Simulation summary

amorphous SiO2 with 4.1 OH per nm², MoO2Cl2 adsorbed on a full inhibitor layer of butanoic acid (bound by nPrCOOH + OH* → C4H7O2* + H2O; 3.4 per nm²), less one molecule per cell,, 1.45 nm² cell by HSE06-D3(BJ)//r²SCAN+rVV10 (remark: not checked against measurements; one patch of a glass that a learned potential made; the slab has a lower form) -> molecular adsorption energy (negative if bound) -0.80 eV